## clean (-111)-oriented monoclinic HfO2 surface, S atom (in C2H5S; bonded to C, and to Hf of the surface; accepting an H bond from O) of reacted EtSH (split into C2H5S (on Hf) and H (on O)), at a coverage of 0.76/nm²
r²SCAN ΔSCF on r²SCAN+rVV10 geometries results
remark: not checked against measurements; other products may be lower
S 2p3/2 XPS chemical shift with respect to gaseous ethanethiol (S bonded to H and C): -2.70 eV
initial-state part of the S 2p3/2 shift (relative to S bonded to H and C in gaseous EtSH): -0.49 eV
final-state (screening) part of the S 2p3/2 shift (relative to S bonded to H and C in gaseous EtSH): -2.21 eV